Within r2SCAN on r2SCAN+rVV10 geometries, reacted SiMe2Cl2 (split into C2H6ClSi (on Cu) and Cl (on Cu)) on clean Cu(111) (adsorbed at an areal density of 1.14/nm²) (remark: other products may be lower) is found to have an electron work function (EWF) with adsorbate of 4.53 eV.
Within r²SCAN, the Σ55 (9-52)[11-2] symmetric tilt grain boundary in bcc Nb (remark: not checked against measurements) is found to have a work of separation relative to the crystal's relaxed free surfaces of 3.63 J m-2 and a bulk cleavage energy on the grain boundary planes of 4.87 J m-2.
Within harmonic transition-state theory on rev-vdW-DF2, the reaction Ru(dmbd)(CO)3* → Ru(CO)3* + dmbd* on Ru(0001) precovered with 7.5 H per nm² (1.59 nm² cell, dmbd: 2,3-dimethylbutadiene) (remark: this method missed its lab check on clean surfaces' barriers; a ligand is bound by another atom than usual; DFT didn't follow the whole path; may be too fast, as any rise to the separated fragments isn't counted) is found to have a log10 of the rate constant of the forward reaction in s⁻¹ at 200 °C of -0.2, a log10 of the rate constant of the forward reaction in s⁻¹ at 300 °C of 2.2 and a log10 of the rate constant of the forward reaction in s⁻¹ at 400 °C of 4.0.
An In atom (with a share of the trapped electrons; neighbours O at 2.24, 2.32, 2.33 and 2.45 Å; nearest metal Ga at 3.06 Å; 3.96 Å from the defect) at an O vacancy holding one H (charge -1; as H on metal; the missing O was bonded to 2 In and 1 Ga; nearest metals Ga at 2.1 Å, Ga at 2.3 Å, In at 2.6 Å, In at 2.8 Å and In at 3.5 Å) in a-InGaZnO$_4$ was studied in LAK on r2SCAN geometries (remark: such values missed their lab check, which had only other elements; a learned potential made the glass; it may ionize in a larger cell; metals trap two of the electrons, and in HSE06 such forms are almost never as stable as charge +1), where its ¹¹⁵In NQCC (C_Q) equals -161 MHz and its asymmetry parameter of the nuclear quadrupole interaction equals 0.28.
the second transition state in the aqueous cleavage of the Si-O bond of Si(OH)3-OSn(OH)3 (a cluster model of a silicate of Sn) by HF2⁻ (3 further explicit waters, etchant at 1 mol/L, associative path; at this point: H transfer) was studied in B3LYP-D4/C-PCM, where its Si(central)–O(leaving) bond length equals 1.635 angstrom and its magnitude of the unstable-mode frequency equals 648 cm⁻¹.
Within rev-vdW-DF2 with spin-orbit coupling, 3-layer WS$_2$ with mixed 3R/2H stacking (AbA BcB CbC) (stacking listed bottom to top, anions in uppercase) (remark: not checked against measurements) is found to have a mean on-site electrostatic potential of layer 2 with respect to that of layer 1 (layers labeled from the bottom) of -52.0 mV and a mean on-site electrostatic potential of layer 3 with respect to that of layer 2 (layers labeled from the bottom) of -8.9 mV.
A vacancy of O next to a vacancy of O in HfO2 (Pca21) (charge -1, spin 1/2, on the O site with 4 Hf at a mean 2.18 Å and the O site with 4 Hf at a mean 2.18 Å, about C1 symmetry, nucleus: Hf with 6 O at 2.06 to 2.22 Å, 3.4 Å from the atom with the most spin) was studied in HSE06 (remark: this charge is never the stable one; the electron may be partly the host's own), where its atomic spin population (Voronoi partitioning) equals 0.043 electrons, its p-projected spin magnetization within the atom's PAW sphere equals 0.001 electrons and its integrated d spin density inside the atomic PAW sphere equals 0.029 electrons.
single Ti atom on suspended pristine single-layer 1H-MoS$_2$, 4% biaxial tension applied was studied in HSE06+rVV10 on r2SCAN+rVV10 geometries (remark: the same calculation in r2SCAN+rVV10 missed its lab check; may not be converged), where its E$_{bind}$ at the most favourable binding site, free-atom reference, positive when bound equals 3.13 eV and its saddle-point energy for permeation relative to the free atom equals -2.37 eV.
Within r²SCAN, Mg-Si co-doped wurtzite GaN with 16.7% Mg and 16.7% Si on the cation sites ((0001) film, equibiaxial strain -2%, one SQS realization, cell contents Ga$_{32}$Mg$_8$Si$_8$N$_{48}$) (remark: not checked against measurements) is found to have a stiffened longitudinal acoustic velocity along c of 8.71 km/s.
Within scalar-relativistic CCSD(T), a pair of neutral Be and Os atoms in vacuum (lowest state found, referenced to the free atoms) (remark: not checked against measurements; lacks spin-orbit coupling, which matters here) is found to have a pair potential V(r) at r = 1.3 Å of 8.143 eV, a pair potential V(r) at r = 1.4 Å of 4.195 eV, a pair potential V(r) at r = 1.5 Å of 1.691 eV and a pair potential V(r) at r = 1.6 Å of 0.154 eV.
aqueous-phase [Ta(C$_6$H$_6$O$_7$)(OH)$_3$(H$_2$O)] (distorted octahedral, singlet, ligand bound by 1 alcohol O and 1 carboxyl O, protonated at carboxyl O ×2; ligand, in any protonation state: citrate) was studied in B3LYP-D4/C-PCM with no outer waters, where its oxygen–hydrogen bond length for the most positive hydrogen equals 0.970 angstrom, its ZPE correction equals 510.4 kJ/mol and its ligancy of Ta equals 6.
HfI4 adsorbed on a full inhibitor layer of aniline (bound by aniline → C6H6N* + ½ H2; 2.0 per nm²) on clean W(110) (1.48 nm² slab cell, gas phase at 10 Pa) was studied in transition-state theory on r2SCAN+rVV10 (remark: not checked against measurements; the inhibitors move aside, over an unknown barrier; with estimated vibrations), where its log10 θ$_{mol}$,eq (fractional, non-reactive) at 250 °C equals 0.0.
Within transition-state theory on optB88-vdW//r2SCAN+rVV10, H2O adsorbed on a full inhibitor layer of butanethiol (bound by BuSH + OH* → C4H9S* + H2O; 5.6 per nm²) on OH-covered Cu$_2$O(100) (5.6 bridging OH per nm²), a model for native Cu oxide (lateral cell area: 1.43 nm²) (remark: r2SCAN+rVV10 missed its lab check on layers' densities and losses) is found to have an activation energy for molecular desorption from the Arrhenius equation at 250 °C of 0.05 eV, a log10 of the first-order rate constant for molecular desorption in s⁻¹ at 150 °C of 12.5, a log10 of the first-order rate constant for molecular desorption in s⁻¹ at 250 °C of 12.6, a log10 of the first-order rate constant for molecular desorption in s⁻¹ at 350 °C of 12.7 and a log10 of the first-order rate constant for molecular desorption in s⁻¹ at 450 °C of 12.7.
C substituting for Si at the coincidence interface of tetragonal MoSi2(110) with β-Si3N4(0001) (1 solute per 0.53 nm², 3:1 surface unit cell match, twist angle 29.9°, Si$_3$N$_4$ strain 3.1% and 2.8%) was studied in r²SCAN (remark: this method missed its lab check; an idealized interface, with no sites tried inside the Si3N4; the fracture surfaces are metastable), where its Rice-Wang ΔW$_{sep}$ per solute, solute retained on the cleaved MoSi$_2$ surface (< 0 embrittling) equals 0.99 eV and its change in work of separation per unit area, solute on the MoSi$_2$ fracture surface equals 0.30 J m-2.
Within r²SCAN, CsCl-type RuSi(110) with one adsorbed H atom per cell (96 Å² surface cell) (remark: not checked against measurements; a wider cell would probably scatter more) is found to have a k∥-conserving fraction of electron reflection of 0.97 and a fraction of electrons reflected into a different band of 0.14.
Within HSE06, the Σ21 (4-21)[11-2] symmetric tilt grain boundary in diamond-cubic Si (remark: from thin grains and few k-points, so it can be tenths of an eV off) is found to have a calculated Eg of 1.52 eV, a highest filled level measured from the bulk valence band maximum of -0.08 eV and an energy of the lowest empty state relative to the bulk conduction-band edge of 0.31 eV.
Within r2SCAN+rVV10, the reaction Si-N + H2O → Si-OH + H-N of one molecule with one Si-N bond in Si$_4$O$_5$N$_2$ (amorphous) (at one 1.73 Å bond picked as typical, with the attacked Si bonded to 2 O and 2 N, and the leaving N to 3 Si at angles of 131° and 131° to the bond, before the molecule comes) (remark: a learned potential made the glass) is found to have a QTAIM charge of the attacked Si center of 3.19 e and a Bader charge q(N) of the leaving atom of -2.29 e.
CF adsorbed on a β-Si$_3$N$_4$(0001) surface terminated with 6.0 NH$_2$ nm⁻² and 6.0 NH nm⁻² (molecular adsorption, coverage 0.67 nm⁻²) was studied in r2SCAN+rVV10 (remark: at best metastable, as a reacted form is lower in r2SCAN+rVV10), where its minimum C-N distance between adsorbate C and surface N equals 1.53 angstrom and its largest C-F bond length change upon adsorption equals 0.127 angstrom.
HN(CH3)2 adsorbed on Si/Ti-terminated C54-TiSi2(131) (axes a < b < c) was studied in rev-vdW-DF2, where its nearest surface Ti distance from adsorbate N equals 2.24 angstrom and its length of the C–N bond in the adsorbed state equals 1.48 angstrom.
Si_Pt at the ISF on the (111) plane in Pt (platinum) (#225) was studied in r²SCAN, where its Bader charge on Si at the site closest to the fault plane equals 1.11 e, its nearest-neighbour distance of Si at the site closest to the fault plane equals 2.638 angstrom, its Q$_{Bader}$(Si), far from the fault equals 1.07 e, its Si nearest-neighbour distance far from the fault plane equals 2.717 angstrom and its relaxation volume far from the fault equals -2.9 Å³.
Within PBE0-D3(BJ) on r2SCAN+rVV10 geometries, the reaction Si-O + HF → Si-F + H-O of one molecule with one Si-O bond in MgSiO$_3$ (amorphous) (at a representative 1.61 Å Si–O bond, with the attacked Si coordinated by 4 O, and the leaving O by 2 Si and 1 Mg at 126° and 130° to that bond) (remark: a learned potential made the glass; the attacked bond doesn't fully break) is found to have a calculated zone-center band gap of the reacted supercell of 6.59 eV.
a free-standing (001) film of 2 cation layers cut from antipolar orthorhombic (Pbca) ZrO2 (indexed on a 10.1 × 5.3 × 5.1 Å cell, bare) was studied in one-shot HSE06 on r2SCAN+rVV10 orbitals and geometries (remark: not checked against measurements; the film left that phase as it relaxed, and what it became depends on the search), where its slab energy in excess of the bulk crystal divided by the total area of both surfaces equals 1.183 J m-2 and its ΔE$_{tot}$ w.r.t. the bulk P21/c phase equals 1032.5 meV per cation.
The etch step (*O)3SiF + HF(g) + H2O(g) → (*O)2SiF2 + *OH + H2O(g) (HF breaking the Si-O back bond, with H2O as the proton's relay) on amorphous SiO$_2$ with a surface concentration of 1.4 free –OH sites/nm² (cleavage of the 1.66 Å bond of the Si initially coordinated by F at 1.58 Å and O at 1.62, 1.64 and 1.66 Å, cell area 1.45 nm²) was studied in r2SCAN+rVV10 (remark: one patch of a glass that a learned potential made; one site of one small amorphous model; the surface is metastable, as it has a lower form), where its slab HOMO energy vs. vacuum before the reaction step equals -8.06 eV, its vacuum-referenced lowest unoccupied eigenvalue of the slab prior to the step equals -2.29 eV and its change Δp in the outward component of the cell's electric dipole moment from the starting surface to the activated complex equals 0.08 e Å.
Within rev-vdW-DF2, SiH2(NHtBu)2 adsorbed on bare Ir(111) (coverage 0.63 per nm², reacted: split into SiC8H20N2 (on Ir) and 2 × H (on Ir), 2 Si-H bonds opened) (remark: the same calculation in r2SCAN+rVV10 missed its lab check; other products may be lower) is found to have a ΔE$_{ads}$, reactive, from the gas phase (exothermic < 0) of -3.91 eV.